Simulation summary

clean (110) surface of tungsten, MoF6 adsorbed on a full inhibitor layer of butanethiol (bound by BuSH → C4H9* + S* + ½ H2; 2.7 per nm²), 1.48 nm² cell, gas at 10 Pa by transition-state theory on r2SCAN+rVV10 (remark: not checked against measurements; the inhibitors move aside, over an unknown barrier; with estimated vibrations) -> log10 of the equilibrium fractional coverage by the intact molecule, ignoring reactions (400 °C) 0.0
CH3CH2CH2(ads) → CH3CH2CH(ads) + H(ads) on ε-TaN(10-11) (N termination) by optB88-vdW//rev-vdW-DF2 (remark: the same calculation in rev-vdW-DF2 missed its lab check) -> activation barrier from the adsorbed reactant 0.82 eV
cubic AlNi (Pm-3m, No. 221), [011]-oriented step edge on the aluminum-terminated (100) face, unreconstructed, one layer high, from the vicinal (2 -1 1) surface with terraces 4.0 Å wide, third lowest-energy edge termination in PBEsol at midway chemical potentials, whose least coordinated atom is Al with 4 neighbours, with 1 more Al atom per period than the crystal and its terraces would have by RPBE on rescaled PBEsol geometries (remark: the same calculation in r2SCAN+rVV10 missed its lab check) -> step formation energy per period (chemical potentials midway between the pure elements' limits) 1253 meV, step formation energy per length (chemical potentials midway between the pure elements' limits) 303.8 meV/Å, step formation energy per period (Ni-rich, at pure Ni's chemical potential) 1897 meV, step formation energy per period (Al-rich, at pure Al's chemical potential) 609 meV
NH2-terminated α-cristobalite SiO2(101) (4.9 NH2/nm²), C atom (in C9H24HfN3; bonded to 3 H and N; one of 3 alike) of the adsorbed product of the step N-H* + Hf(NEtMe)4 → N-Hf(NEtMe)3* + HNEtMe, coverage 0.61 per nm² by HSE06 ΔSCF on r2SCAN+rVV10 geometries (remark: not checked against measurements; one of several forms of this termination; the surface is metastable, as it has a lower form; the product may have lower forms) -> core-level C 1s binding-energy shift (relative to C bonded to 3 H and N in gaseous Hf(NEtMe)4) -1.00 eV
Ru(cymene) adsorbed on Ru(0001), cymene: p-cymene by optB88-vdW//rev-vdW-DF2 (remark: the same calculation in rev-vdW-DF2 missed its lab check) -> formation energy (against Ru(s), CH4(g) and H2(g)) 7.35 eV
gas-phase dissociation W(CO)4(SMe2) → W(CO)4 + Me2S by ωB97M-V//ωB97X-D3(BJ) (remark: not checked against measurements) -> bond dissociation energy at 0 K 1.68 eV
antipolar orthorhombic (Pbca) ZrO2 doped with 6.25 cat.% Gd, charge-compensated by oxygen vacancies on 1.56% of the O sites, clamped to the polar phase's (111) plane at +3% biaxial strain, in its own lowest orientation, one quasi-random Zr30Gd2O63 cell by PBEsol (remark: not checked against measurements) -> shortest edge of the pseudocubic cell 5.139 Å, middle edge of the pseudocubic cell 5.142 Å, longest edge of the pseudocubic cell 5.311 Å
ligand-transfer intermediate in the gas-phase reaction TaBr5 + BH3 → TaHBr4 + BH2Br, singlet, with both the old and the new bonds by ωB97X-D3(BJ) -> Ta-Br distance (bond that the reaction breaks) 2.60 Å, Ta-Br Mayer bond order (bond that the reaction breaks) 0.66, B-H distance (bond that the reaction breaks) 1.28 Å, B-H Mayer bond order (bond that the reaction breaks) 0.55, Ta-H distance (bond that the reaction forms) 1.96 Å, Ta-H Mayer bond order (bond that the reaction forms) 0.35